Computed values

With LDA, we obtain for a neutral S vacancy (site 3 of 3) in Ba2HfS4 [P21/m] (28-atom cell, from the pure elements) (remark: doubtful: it includes the strain energy of another functional's geometry) a formation energy of 4.4 eV.
Calculations on Lu substituting for Ba in rhombohedral TiBaO₃ (sublattice concentration 1/9) with r²SCAN+D3(BJ)-ATM+SOC (remark: doubtful: it includes the strain energy of another functional's geometry) yield a substitution energy of 0.3 eV.
With rVV10, we obtain for a sheet of Nb3TeCl7 [P-3m1] (2 layers) an electron affinity of 4.7 eV.
With r²SCAN+SOC, we obtain for a neutral missing La atom in Rh₃La₂Ge [R-3m] (24-atom supercell) a density of states within about 0.4 eV of the Fermi level of 0.495 states/eV per atom.
Calculations on Si substituting for Al in AlGa₂Pt₄Y [R-3m] (sublattice concentration 1/4) with LDA yield a density of states within about 0.4 eV of the Fermi level of 0.308 states/eV per atom.
With PBEsol, we obtain for HfZr3W4Ag4 [I4mm] (remark: doubtful: the reference from which the result counts may be unsound) an energy of mixing from HfWAg and ZrWAg in the P4/nmm structure of -1.878 meV/atom.
Calculations on Os5Ru4As6 [R3] with PBEsol yield a formation energy of 0.2 eV/atom.
With HSE06, we obtain for a neutral missing Nb atom (site 5 of 6) in WNb₆C₂N₅ [P1] (28-atom supercell, elemental reference states) (remark: doubtful: it includes the strain energy of another functional's geometry) a formation energy of 5.7 eV.
With r2SCAN, we obtain for CoYF₅ [C2/c] a largest spin moment on one atom of 2.684 μB.
With r²SCAN+rVV10, we obtain for a neutral Te vacancy (site 2 of 3) in Mo4Se5Te3 [Pm] (24-atom cell) a mean outward shift of the defect site's first shell of neighbours of -0.074 Å and a largest shift of a host atom of 0.099 Å.
Calculations on Cd substituting for In in In₃Ni₃Mg₂ [P6₃/mcm] (sublattice concentration 1/12) with r²SCAN+SOC yield a substitution energy of 0.5 eV.
With HISS, we obtain for neutral Cu on the Ag site (site 1 of 3) in Cu₂Ag [Cm] (36-atom supercell) a density of states within about 0.4 eV of the Fermi level of 0.223 states/eV per atom.